First-principles data

Er3Rh7P4 in C2/m / r²SCAN / shear modulus: 82 GPa / Young's modulus: 213 GPa